Simulation summary

Calculations on a surface Co atom (bonded to 9 Co, and to Ge of the adsorbate; level with the adsorbate-free surface's top heavy atom; one of 2 alike) beside reacted GeCl4 (split into Ge (on Co) and 4 × Cl (on Co)) on pristine Co(0001) (coverage 1.19 per nm²) with RPBE ΔSCF on r²SCAN+rVV10 geometries (remark: its lab check passed, but had no case like this; its calibration, in a metal, may not carry over; other products may be lower; about the mean of a spin-split line) yield a BE(Co 2p3/2) relative to the Fermi edge with single-line experimental calibration of 778.18 eV.